rev-vdW-DF2 gives substitutional scandium on the calcium site (ScCa) in CaIn3 (P6_3/mmc) (sublattice concentration 1/6) a DOS within ~0.4 eV of EF of 0.505 states/eV per atom. HSEsol predicts that tetragonal VIr has a DOS within ~0.4 eV of EF of 0.747 states/eV per atom. DFT (PBEsol) gives Y4SiSbTe2 (P2/m) a DOS within ~0.4 eV of EF of 0.289 states/eV per atom. r2SCAN meta-GGA gives substitutional magnesium on the titanium site (MgTi) in tetragonal Be12Ti (sublattice concentration 1/4) a DOS within ~0.4 eV of EF of 0.179 states/eV per atom. DFT (PBEsol) gives Nb3In (Pm-3n) a DOS within ~0.4 eV of EF of 1.313 states/eV per atom. HSEsol predicts that a neutral selenium vacancy (VSe) in a sheet of Nb3Se2 (45-atom simulation cell) has a DOS within ~0.4 eV of EF of 0.353 states/eV per atom. rVV10 gives a neutral sulfur vacancy (VS) (next to 1 Mo and 2 Ta) in TaMoS2Se2 (Pmc2_1) (24-atom simulation cell) a DOS within ~0.4 eV of EF of 0.453 states/eV per atom. HSE06+D3(BJ) gives a neutral selenium-on-platinum antisite defect (SePt) (next to 3 Se and 3 Te) in PtSeTe (P-3m1) (36-atom simulation cell) a DOS within ~0.4 eV of EF of 0.260 states/eV per atom.